Simulation summary

According to PBE, CoTiZrSi2 (100) (space group I-4m2, no. 119) (3.8 Å film) has a calculated band gap of 0.00 eV.
According to LDA, Mg2BaSb2 (10-11) (space group P-3m1, no. 164) (7.4 Å film) has an electron affinity of 3.43 eV.
At the LDA level, Sn3Au (110) (space group P4/mmm, no. 123) (6.3 Å film) shows a work function of 4.41 eV.
According to LDA, a P dopant on a Se site in PdTeSe (space group P3m1, no. 156) (1 in 9) has a substitution energy of 0.47 eV.
According to PBE, NbYO4 (001) (space group P2_1, no. 4) (15.8 Å film) (remark: doubtful: it includes the strain energy of another functional's geometry) has a surface energy of 1.72 J/m2.
According to r2SCAN+rVV10, α-VSr2O4 (001) (space group I4/mmm, no. 139) (6.3 Å film) has a density of states within about 0.2 eV of the Fermi level of 0.373 states/eV per atom, a spin polarisation near the Fermi level of 96.31 % and a largest spin moment on one atom of 0.969 μB.
At the HSE06@PBE level, SnZnMgSiN4 (space group I-4, no. 82) shows a calculated band gap of 2.88 eV.
According to PBEsol, a 2D slab of 3R-NbS2 (space group R3m, no. 160) (2 layers) has a work function of 6.16 eV.
According to revTPSS, Yb4SO3 (space group Pm-3m) has a mean electron effective mass of 0.39 m_e.
According to r²SCAN, NbTiSi4 (100) (space group Pmma, no. 51) (7.1 Å film) (remark: doubtful: it includes the strain energy of another functional's geometry) has a surface energy of 1.55 J/m2.
At the PBEsol level, BaLi4N2 (space group I4_1/amd, no. 141) shows a mean electron effective mass of 0.29 m_e.
At the PBE level, Li4SO (space group P4/mmm, no. 123) shows a static dielectric constant of 13.4.
At the PBE level, AlCo8Nb2Ta (space group Cm, no. 8) shows a formation energy of -0.27 eV/atom.
According to PBE, a neutral O interstitial in Ti5Ge3 (space group P6_3/mcm, no. 193) (32-atom cell) has a density of states within about 0.4 eV of the Fermi level of 0.691 states/eV per atom.
At the PBEsol level, In2GaSb3 (space group P3m1) shows a lattice constant a of 4.504 Å, a lattice constant c of 11.05 Å, a density of 5.685 g/cm³, a mean distance to the nearest neighbour of 2.729 Å and a shortest distance between two atoms of 2.649 Å.
At the PBEsol level, ordered SnSe1.75S0.25 (space group P1, no. 1) shows a hole mass (harmonic mean over directions) of 0.344 m_e and an energy of mixing from SnS2 and SnSe2 in the I-42d structure of 1.041 meV/atom.
At the PBE level, a neutral C vacancy in La2C3 (space group I-43d) (40-atom cell) shows a density of states within about 0.4 eV of the Fermi level of 0.570 states/eV per atom.
According to LDA, zircon-type ScAsO4 (110) (9.7 Å film) (remark: doubtful: it includes the strain energy of another functional's geometry) has a surface energy of 1.13 J/m2.
According to SevenNet-0 (machine-learned potential), ZnCs2Br4 (space group Pnma, no. 62) has a formation energy of -1.60 eV/atom.
According to PBE, a Hf dopant on a Ti site (next to 4 Li and 8 Ti) in LiAgTi2 (space group P4mm, no. 99) (25% Hf) has a density of states within about 0.4 eV of the Fermi level of 0.607 states/eV per atom.
At the SevenNet-0 (machine-learned potential) level, ordered Zr0.25Ti0.75O2 (space group I-42m, no. 121) shows a volume of 10.6 Å³/atom.
At the LDA level, BiSbSeTe2 (space group C2/m, no. 12) (remark: doubtful: it includes the strain energy of another functional's geometry) shows a formation energy of -0.23 eV/atom.
According to PBEsol, ordered CdSe0.5Te0.5 (space group P3m1, no. 156) has a bulk modulus of 45 GPa.
According to LDA, GaInTe5 (100) (space group I-4, no. 82) (11.9 Å film) (remark: doubtful: it includes the strain energy of another functional's geometry) has a surface energy of 0.32 J/m2.